Calculated properties

| crystal | case | theory | remark | formation energy of the added H (relative to H2 at 0 K, uncorrected) [eV] |
|---|---|---|---|---|
| a shorted capacitor of polar (Pca21) Hf0.5Zr0.5O2 (111) between Ru(0001) electrodes | 6 cation planes thick, ordered alloy, hcp Ru strained to fit the film, abrupt single-domain model, polarization counted from cubic fluorite, polarized from bottom to top, with one added H atom just above cation plane 4 from the bottom (by its place in the cubic fluorite), one per 45 Å², neutral cell | PBEsol with a finer k-mesh on r2SCAN+rVV10 geometries | not checked against measurements | 0.58 |